Computed values

Q: What does r²SCAN give for rhombohedral ZnCuPdY in R3m?
A: The electric field gradient Vzz at Y is -5.34 ×10²¹ V/m², the η of the EFG at Y is 0.00, the electric field gradient Vzz at Pd is 8.65 ×10²¹ V/m², the η of the EFG at Pd is 0.00, the magnitude of the Pd quadrupole coupling constant is 138 MHz and the Pd NQR frequency ν_NQR (highest line) is 41.4 MHz.

Q: What does r²SCAN give for monoclinic CuZrY in C2/m?
A: The electric field gradient Vzz at Y is 3.70 ×10²¹ V/m², the η of the EFG at Y is 0.84, the electric field gradient Vzz at Zr is 6.53 ×10²¹ V/m², the η of the EFG at Zr is 0.09, the magnitude of the Zr quadrupole coupling constant is 27.8 MHz and the Zr NQR frequency ν_NQR (highest line) is 8.33 MHz.

Task: estimate the r²SCAN result for YAgIn in P-62m.
Answer: electric field gradient Vzz at Y -2.77 ×10²¹ V/m², η of the EFG at Y 0.51, electric field gradient Vzz at In -7.37 ×10²¹ V/m², η of the EFG at In 0.12, magnitude of the In quadrupole coupling constant 138 MHz and In NQR frequency ν_NQR (highest line) 22.9 MHz

Task: estimate the r2SCAN+rVV10 result for KIn5Te8 in C2/m.
Answer: electric field gradient Vzz at K 1.14 ×10²¹ V/m², η of the EFG at K 0.74, magnitude of the K quadrupole coupling constant 1.66 MHz and K NQR frequency ν_NQR (highest line) 0.904 MHz

Task: estimate the r²SCAN result for tetragonal In11Mg in P4/mmm.
Answer: electric field gradient Vzz at Mg 0.11 ×10²¹ V/m², η of the EFG at Mg 0.00, magnitude of the Mg quadrupole coupling constant 0.537 MHz and Mg NQR frequency ν_NQR (highest line) 0.161 MHz

Q: What does r2SCAN+U give for monoclinic MoSrSiO5 in C2/c?
A: The electric field gradient Vzz at Sr is 10.4 ×10²¹ V/m², the η of the EFG at Sr is 0.30, the magnitude of the Sr quadrupole coupling constant is 76.5 MHz, the Sr NQR frequency ν_NQR (highest line) is 12.7 MHz, the electric field gradient Vzz at Mo is -12.9 ×10²¹ V/m² and the η of the EFG at Mo is 0.97.

Task: estimate the r²SCAN result for hexagonal niobium phosphide (NbP) in P-6m2.
Answer: electric field gradient Vzz at Nb -2.01 ×10²¹ V/m², η of the EFG at Nb 0.00, magnitude of the Nb quadrupole coupling constant 15.5 MHz, Nb NQR frequency ν_NQR (highest line) 2.59 MHz, electric field gradient Vzz at P -0.67 ×10²¹ V/m² and η of the EFG at P 0.00

Task: estimate the r²SCAN result for monoclinic CuPdNiLa2 in P2_1/m.
Answer: electric field gradient Vzz at Ni 7.30 ×10²¹ V/m², η of the EFG at Ni 0.26, magnitude of the Ni quadrupole coupling constant 28.6 MHz, Ni NQR frequency ν_NQR (highest line) 14.5 MHz, electric field gradient Vzz at Pd -12.1 ×10²¹ V/m² and η of the EFG at Pd 0.52

Q: What does r²SCAN give for orthorhombic Sn3Sc7C2 in Cmmm?
A: The electric field gradient Vzz at C is -0.46 ×10²¹ V/m² and the η of the EFG at C is 0.43.

Q: What does r²SCAN give for orthorhombic PdNi4 in Immm?
A: The electric field gradient Vzz at Pd is -1.95 ×10²¹ V/m², the η of the EFG at Pd is 0.87, the magnitude of the Pd quadrupole coupling constant is 31.1 MHz and the Pd NQR frequency ν_NQR (highest line) is 8.42 MHz.

Q: What does r²SCAN give for LaMn5P3 in Cmcm?
A: The electric field gradient Vzz at La is -6.87 ×10²¹ V/m², the η of the EFG at La is 0.61, the magnitude of the La quadrupole coupling constant is 34.2 MHz and the La NQR frequency ν_NQR (highest line) is 7.04 MHz.

Task: estimate the r²SCAN result for ScMg3Rh4 in R-3m.
Answer: electric field gradient Vzz at Sc 0.02 ×10²¹ V/m²

Q: What does r²SCAN give for rhombohedral Zn6Au12Ge in R-3?
A: The electric field gradient Vzz at Zn is -1.71 ×10²¹ V/m², the η of the EFG at Zn is 0.86, the magnitude of the Zn quadrupole coupling constant is 5.05 MHz, the Zn NQR frequency ν_NQR (highest line) is 1.37 MHz, the electric field gradient Vzz at Ge is -2.91 ×10²¹ V/m² and the η of the EFG at Ge is 0.00.

Q: What does r²SCAN give for hexagonal RuMoP in P-62m?
A: The electric field gradient Vzz at Mo is -9.33 ×10²¹ V/m², the η of the EFG at Mo is 0.79, the magnitude of the Mo quadrupole coupling constant is 4.96 MHz, the Mo NQR frequency ν_NQR (highest line) is 1.36 MHz, the electric field gradient Vzz at Ru is -4.77 ×10²¹ V/m² and the η of the EFG at Ru is 0.07.

Task: estimate the r²SCAN result for tetragonal SnGa3Pt4Ba2 in P-4m2.
Answer: electric field gradient Vzz at Ba 1.74 ×10²¹ V/m², η of the EFG at Ba 0.82, magnitude of the Ba quadrupole coupling constant 9.94 MHz, Ba NQR frequency ν_NQR (highest line) 5.50 MHz, electric field gradient Vzz at Sn -8.58 ×10²¹ V/m² and η of the EFG at Sn 0.00

Q: What does r2SCAN+rVV10 give for C16H8Cl2Cu2N4O2 in P-1?
A: The electric field gradient Vzz at Cu is 6.47 ×10²¹ V/m², the η of the EFG at Cu is 0.85, the magnitude of the Cu quadrupole coupling constant is 34.4 MHz, the Cu NQR frequency ν_NQR (highest line) is 19.2 MHz, the electric field gradient Vzz at O is -16.7 ×10²¹ V/m² and the η of the EFG at O is 0.02.

Q: What does r²SCAN give for orthorhombic V4Bi3LaO16 in C222?
A: The electric field gradient Vzz at La is -1.89 ×10²¹ V/m², the η of the EFG at La is 0.27, the magnitude of the La quadrupole coupling constant is 9.43 MHz and the La NQR frequency ν_NQR (highest line) is 2.01 MHz.

Q: What does r²SCAN give for cubic OsSr2H6 in Fm-3m?
A: The electric field gradient Vzz at Sr is 0.00 ×10²¹ V/m², the electric field gradient Vzz at Os is 0.00 ×10²¹ V/m², the electric field gradient Vzz at H is 1.02 ×10²¹ V/m², the η of the EFG at H is 0.00, the magnitude of the H quadrupole coupling constant is 0.070 MHz and the H NQR frequency ν_NQR (highest line) is 0.053 MHz.

Task: estimate the r²SCAN result for rhombohedral Au4Ba3 in R-3.
Answer: electric field gradient Vzz at Ba -4.48 ×10²¹ V/m², η of the EFG at Ba 0.85, magnitude of the Ba quadrupole coupling constant 25.6 MHz and Ba NQR frequency ν_NQR (highest line) 14.2 MHz

Q: What does r²SCAN give for SrCaLaBiO6 in P-4n2?
A: The electric field gradient Vzz at Bi is -4.98 ×10²¹ V/m², the η of the EFG at Bi is 0.00, the magnitude of the Bi quadrupole coupling constant is 50.8 MHz and the Bi NQR frequency ν_NQR (highest line) is 8.46 MHz.

Task: estimate the r2SCAN+rVV10 result for Ba2PbAsP in P21/m.
Answer: electric field gradient Vzz at P 7.17 ×10²¹ V/m² and η of the EFG at P 0.12

Q: What does r²SCAN give for orthorhombic AlRh5Sc6 in Immm?
A: The electric field gradient Vzz at Al is -0.20 ×10²¹ V/m², the η of the EFG at Al is 0.34, the magnitude of the Al quadrupole coupling constant is 0.710 MHz and the Al NQR frequency ν_NQR (highest line) is 0.208 MHz.

Task: estimate the r2SCAN+U result for Sr4CoSbO8 in Cmmm.
Answer: electric field gradient Vzz at Co 10.9 ×10²¹ V/m², η of the EFG at Co 0.00, magnitude of the Co quadrupole coupling constant 110 MHz, Co NQR frequency ν_NQR (highest line) 23.6 MHz, electric field gradient Vzz at Sb 0.24 ×10²¹ V/m² and η of the EFG at Sb 0.83

Q: What does r²SCAN give for TmAl3(BO3)4 in R32?
A: The electric field gradient Vzz at Al is -0.36 ×10²¹ V/m², the η of the EFG at Al is 0.13, the magnitude of the Al quadrupole coupling constant is 1.28 MHz and the Al NQR frequency ν_NQR (highest line) is 0.382 MHz.